First-principles data

A complex of an aluminum monovacancy and nitrogen at the oxygen position (VAl–NO) in alpha-Al2O3 (space group R-3c) (charge state -3, C1 symmetry) was studied in RPBE at r²SCAN's lattice, where its ⟨d(N–Al)⟩ over 3 Al neighbors of the defect N equals 1.845 angstrom.